* Gd2Zn2SbAsO2 (P4mm): r2SCAN in-plane (ab) electron effective mass 0.20 m_0, electron m* (∥ c) 1.9 m_0
* AgHg5O6 (P-1, No. 2): r²SCAN+rVV10 effective mass mn* for electrons 4° away from [110] 0.89 m_0, effective mass mn* for electrons 14° away from [1−10] 1.8 m_0, electron mass 14° off the ab-plane normal 3.7 m_0
* C9H12BIO5 (P-1, No. 2): r²SCAN+rVV10 effective mass mn* for electrons 13° away from [1−11] 14 m_0, effective mass mn* for electrons 16° away from [10−1] 16 m_0, effective mass mn* for electrons 12° away from [110] 27 m_0
* C6H8O5 (P2/c, No. 13): r²SCAN+rVV10 electron effective mass along b 1.2 m_0, electron effective mass at 16° from the normal to the bc plane 1.4 m_0, effective mass mn* for electrons 16° away from the c axis 2.1 m_0
* Rb2LiGaAs2 (Ibam, No. 72): r²SCAN+rVV10 electron m* (∥ c) 0.32 m_0, conduction-band effective mass along a 0.74 m_0, electron effective mass along b 18 m_0
* potassium pentafluoromanganate(III) (K2MnF5) (C2/c, No. 15): r²SCAN+U electron effective mass along b 5.2 m_0, conduction-band effective mass along a 16 m_0
* C15H18BrNO3 (P21): r²SCAN+rVV10 electron effective mass along b 28 m_0
* Na2PbNpS4 (P2/m, No. 10): r2SCAN electron effective mass along b 4.0 m_0
* Cs2VCl3F (Immm): r²SCAN+U+rVV10 electron effective mass along b 0.52 m_0
* ScNbCo2Bi2 (Pmn21, No. 31): r2SCAN electron m* (∥ c) 1.2 m_0, conduction-band effective mass along a 1.7 m_0, electron effective mass along b 2.1 m_0
* Li4Sc3GaS8 (R-3m): r2SCAN in-plane (ab) electron effective mass 0.27 m_0, electron m* (∥ c) 1.9 m_0
* RbPH2Cl8 (P-1): r²SCAN+rVV10 effective mass mn* for electrons 22° away from [1−11] 1.9 m_0, effective mass mn* for electrons 18° away from [1−1−1] 2.7 m_0, effective mass mn* for electrons 14° away from [110] 9.7 m_0
* Na2LaAtO6 (R-3, No. 148): r2SCAN in-plane (ab) electron effective mass 0.87 m_0, electron m* (∥ c) 0.82 m_0
* Rb2ZrTe3 (P21/c, No. 14): r²SCAN+rVV10 electron m* (∥ c) 0.23 m_0, electron effective mass along b 1.6 m_0, electron effective mass perpendicular to the bc plane 12 m_0
* CrV2O5 (Cc, No. 9): r²SCAN+U electron effective mass perpendicular to the bc plane 3.5 m_0, electron m* (∥ c) 5.5 m_0, electron effective mass along b 15 m_0
* FrNdZnSe3 (Cmcm, No. 63): r²SCAN+rVV10 conduction-band effective mass along a 0.29 m_0, electron m* (∥ c) 0.48 m_0, electron effective mass along b 0.93 m_0